DFT results

With rVV10, we obtain for Ti2CoNi3Al10 in Amm2 (remark: doubtful: it includes the strain energy of another functional's geometry) a formation energy of -0.53 eV/atom.

Calculations on AgAu3Hg4Se4 in P-1 with SOGGA (remark: doubtful: it includes the strain energy of another functional's geometry) yield a formation energy of -0.02 eV/atom.